CdZn2Mg4O7 (C2/m, no. 12); r²SCAN; ΔE_f -2.3 eV atom⁻¹
ordered GaSe0.5S0.5 (P-3m1, no. 164), ultrathin sheet, 2-layer slab; HSE06@PBE; calculated smallest direct gap 2.679 eV
NiCo2Si6 (Immm, no. 71), (100) slab, 5.6 Å slab; LDA (remark: doubtful: it includes the strain energy of another functional's geometry); surface formation energy 2.0 J m⁻²
ordered Mg0.75Cd0.25 (Pm-3m, no. 221); PBE+D3(BJ) (remark: doubtful: it includes the strain energy of another functional's geometry); ΔE_f -0.1 eV atom⁻¹ [experimental value: Mg3Cd (DO19, P63/mmc): formation enthalpy = -22.6 kJ/mol, or -0.0585 eV/atom]
In6TeSe3S2, P substituting for S in a sheet, 1 in 6; r2SCAN+D3(BJ); net spin magnetic moment per cell 1 μB; largest on-site spin moment 0.295 μB
NbSiC2 (P63mc), (11-20) surface, 8.0 Å film; PBE; work function Φ 3.8 eV
Mo2S2SeTe (P3m1), P substituting for Te, 1 in 4; PBE+D3(BJ) (remark: doubtful); net spin magnetic moment per cell 0.001 μB; largest on-site spin moment 0.000 μB
ZnPdMg4 (C2/m, no. 12), (100) slab, 10.1 Å slab; PBE; mean NN distance 2.775 angstrom; film thickness (nucleus to nucleus) 8.228 angstrom; minimum interatomic distance 2.750 angstrom
GaCuBaP2 (I-4m2, no. 119), Ge at the Ga position, 1-in-5 replacement; PBE; substitutional energy 1.1 eV
NbTiSi2 (Immm, no. 71); PET-OMat-S (machine-learned potential) (remark: without LO-TO splitting); highest phonon wavenumber at q = 0 (without LO–TO splitting) 387 cm-1
wurtzite carborundum, Ga at the Si position, 1-in-18 replacement; r²SCAN (remark: doubtful); net spin magnetic moment per cell 0.331 μB; largest on-site spin moment 0.031 μB
Hf3Zr3SiC2N3 (Cm); PBEsol; average DOS within approximately ±0.4 eV of the Fermi level 0.280 states/eV per atom